Calculated properties

vdW-DF3-opt2 gives ordered CdSe0.5Te0.5 [P4/nmm, tetragonal] (remark: doubtful: it includes the strain energy of another functional's geometry) a ΔEf of -0.4 eV/atom.
PET-OMAD-S (machine-learned potential) gives ordered Cs0.2Rb0.8Br [I4/mmm, tetragonal] a ΔEf of -1.8 eV/atom.
DFT (PBEsol) predicts that PtAg4 [I4/m] has a ΔEf of 0.0 eV/atom.
DFT (r2SCAN) predicts that BiIn2Te [Cmcm, orthorhombic] has a ΔEf of -0.2 eV/atom.
optB86b-vdW gives AlCuCoTa [F-43m, cubic] (remark: doubtful: it includes the strain energy of another functional's geometry) a ΔEf of -0.3 eV/atom.
hybrid DFT (HSE06) gives W3Nb5 [P4/mmm, tetragonal] (remark: doubtful: it includes the strain energy of another functional's geometry) a ΔEf of 0.0 eV/atom.
hybrid DFT (HSE06) predicts that Al3RhMg3Si2 [P-62m, hexagonal] (remark: doubtful: it includes the strain energy of another functional's geometry) has a ΔEf of -0.4 eV/atom.
WC predicts that AlCuAg [P2_1/m, monoclinic] (remark: doubtful: it includes the strain energy of another functional's geometry) has a ΔEf of -0.1 eV/atom.
DFT (r2SCAN) predicts that Al2RbKAs2O [P-1, triclinic] has a ΔEf of -1.3 eV/atom.
DFT (PBEsol) predicts that Ir9ZrHf2 [P4/mmm, tetragonal] has a ΔEf of -0.8 eV/atom.
hybrid DFT (HSE06) predicts that PbLiCsSe2 [C2/m, monoclinic] has a ΔEf of -1.0 eV/atom.
PET-MAD-S 1.6 (machine-learned potential) predicts that Y3AsS2 [P-3m1, trigonal] has a ΔEf of -2.2 eV/atom.
DFT (r2SCAN) gives rhombohedral bismuth triiodide (remark: doubtful: it includes the strain energy of another functional's geometry) a ΔEf of -0.7 eV/atom. As measured, it has a formation enthalpy of -150 kJ/mol (298 K).
DFT (PBEsol) gives Mo2VTiN4 [P3m1, trigonal] a ΔEf of -1.0 eV/atom.
DFT (PBEsol) predicts that Sn2PbCs2Te4 [C2/m, monoclinic] has a ΔEf of -0.6 eV/atom.
hybrid DFT (HSE06) predicts that ordered PbCdS1.5Te0.5 [Cm, monoclinic] has a ΔEf of -0.5 eV/atom.
MACE-MPA-0 (machine-learned potential) gives NbTa4Ti3C4 [P3m1, trigonal] a ΔEf of -0.6 eV/atom.
PET-OMAD-S (machine-learned potential) gives SnAg4Sb [P4/mmm, tetragonal] a ΔEf of 0.0 eV/atom.
DFT (PBEsol) predicts that La3SO3 [R-3] has a ΔEf of -3.1 eV/atom.
DFT (r2SCAN) predicts that Mo5B2P [I4/mcm, tetragonal] has a ΔEf of -0.4 eV/atom.
PET-OMat-S (machine-learned potential) gives RhZrAs [P-62m, hexagonal] a ΔEf of -1.0 eV/atom.
MACE-MPA-0 (machine-learned potential) gives Al3Ni3Co [Imm2, orthorhombic] a ΔEf of -0.4 eV/atom.
DFT (r2SCAN) predicts that In3Ag5 [Amm2] has a ΔEf of 0.0 eV/atom.
DFT (r2SCAN) predicts that Cu2NiPt [I-4m2, tetragonal] (remark: doubtful: it includes the strain energy of another functional's geometry) has a ΔEf of -0.1 eV/atom.